With r2SCAN, we obtain for NaMgSb in F-43m a largest squared coupling factor of the thickness-shear mode of 11.5 %, a largest transverse piezoelectric stress coefficient e31,f of a film clamped in plane of 0.60 C/m2 and a maximum piezoelectric energy-harvesting FOM (e31,f)²/(ε_0ε_r) of 3.2 GPa. Calculations on B2 La3 in R-3, rhombohedral with r2SCAN yield a density ρ of 5.96 g/cm³, a cohesive energy per atom of 4.97 eV/atom and an electronic DOS g(E_F) of 0.98 per eV per atom. Calculations on As2 Cu1 O6 in C2/m, monoclinic (start: HSE06) with spin-polarised G0W0@HSE06 yield a separation between the conduction band edge and the lowest unoccupied d level in G₀W₀ starting from HSE06 of 0.00 eV. With r2SCAN+U, we obtain for Co1 Cr1 Mo1 O4 in Imma, orthorhombic a net spin moment of 0.0 μB/atom. With r2SCAN+rVV10, we obtain for tetragonal In2S3 (non-spin-polarized) a density ρ of 4.57 g/cm³ and a cohesive energy per atom of 3.68 eV/atom. As measured, In2S3 (I41/amd) has a cohesive energy of 3.45 eV per atom (heats of formation). As measured, In2S3 (β, I41/amd) has a density of 4.613 g/cm³ (single crystal). With r2SCAN, we obtain for the Mn1 Mo1 N1 (112) surface in Pmn21, orthorhombic a surface energy per unit area of 2.2 J/m2. Calculations on the Al1 Fe2 Mo1 (311) surface in Fm-3m, cubic with r2SCAN yield a surface energy per unit area of 2.7 J/m2. Calculations on Ge1 O1 S4 V3 in P-1, triclinic with r2SCAN+rVV10 yield a net spin moment of 0.2 μB/atom. Calculations on B1 F6 Rh1 in P-1, triclinic with r2SCAN yield a computed minimum direct band gap of 2.28 eV. With r2SCAN, we obtain for Ca1 Co4 N4 in I4/m, tetragonal a ΔE_f of -0.1 eV/atom. Calculations on Nd4 O9 Ru2 in P-4, tetragonal with r2SCAN yield a modulus of elasticity in shear of 59 GPa and a Young's modulus (Y) of 153 GPa. With r2SCAN+U, we obtain for Ti2RuO5 in Pmn21 a net spin moment of 0.0 μB/atom. Calculations on Au2 N1 V1 in P3m1, trigonal with r2SCAN yield a density ρ of 14.44 g/cm³, an energy relative to competing phases of 145 meV atom⁻¹, a cohesive energy per atom of 4.61 eV/atom and an electronic DOS g(E_F) of 0.25 per eV per atom. With r2SCAN, we obtain for Rb2FeAl3 in C2/m a ΔE_f of -0.1 eV/atom. With r2SCAN+rVV10, we obtain for the Bi3 Ca8 Fe1 N2 O1 (101) surface in P4/mmm, tetragonal a surface energy per unit area of 0.9 J/m2. Calculations on LuCuZnAs2 in P3m1 with HSE06 yield a computed minimum direct band gap of 1.29 eV. Calculations on Cu2 O5 Zr2 in P-1, triclinic with r2SCAN yield a density ρ of 5.18 g/cm³, an energy relative to competing phases of 144 meV atom⁻¹ and a cohesive energy per atom of 6.23 eV/atom. With r2SCAN, we obtain for Co2 Fe3 Sc1 in P6/mmm, hexagonal a bulk elastic modulus of 146 GPa. With r2SCAN, we obtain for C2 Cr3 Mg2 O12 Sc1 in P1, triclinic a density ρ of 3.83 g/cm³, an energy relative to competing phases of 71 meV atom⁻¹ and a cohesive energy per atom of 5.79 eV/atom. Calculations on SiB2O5 in I41/a with HSE06 yield a computed band gap of 7.8 eV. With r2SCAN, we obtain for Cr2 Nb16 O14 Ti1 V1 in P4/mmm, tetragonal a density ρ of 7.25 g/cm³, an energy relative to competing phases of 79 meV atom⁻¹, a cohesive energy per atom of 6.47 eV/atom and an electronic DOS g(E_F) of 0.36 per eV per atom. Calculations on Al2 Be1 Mn1 O6 in I41/amd, tetragonal with HSE06 yield a computed band gap of 3.0 eV. With r2SCAN, we obtain for N2 Ta1 Zn1 in P63mc, hexagonal (remark: the magnetic order is undecided) a maximum on-site magnetic moment of 0.23 μB, a μ_0M of 0.19 T, an abs(P(E_F)) of 72 % and an energy of the lowest non-ferromagnetic order relative to the ferromagnetic state of 1 meV per magnetic atom. With r2SCAN+rVV10, we obtain for Ba1 C2 W1 in Pbca, orthorhombic a computed minimum direct band gap of 0.52 eV. Calculations on Co1 Rh2 in P63/mmc, hexagonal with r2SCAN yield a ΔE_f of 0.0 eV/atom. Calculations on the (210) surface of MnRhB in Pnma with r2SCAN yield a surface energy per unit area of 2.0 J/m2. With HSE06, we obtain for Ge1 Ra1 Te4 Tl2 in P21/c, monoclinic a computed band gap of 1.5 eV. Calculations on AlNb3O6 in R-3 with r2SCAN yield a density ρ of 5.30 g/cm³ and an energy relative to competing phases of 52 meV atom⁻¹. Calculations on N4 Ta2 Zn1 in Pmn21, orthorhombic with r2SCAN yield a net spin moment of 0.0 μB/atom. Calculations on Mo3C2H in P63/mmc, hexagonal (compare: mixture) with BEEF-vdW against the same mixture relaxed again yield a BEEF-vdW energy relative to the mixture of competing phases of 90 meV atom⁻¹. Calculations on As3 Fe2 Ta1 in Pmn21, orthorhombic with r2SCAN+rVV10 yield a density ρ of 9.48 g/cm³, an energy relative to competing phases of 50 meV atom⁻¹, a cohesive energy per atom of 4.84 eV/atom and an electronic DOS g(E_F) of 0.25 per eV per atom. Calculations on YTaN in P4/nmm with r2SCAN yield a volume of 16 Å^3/atom.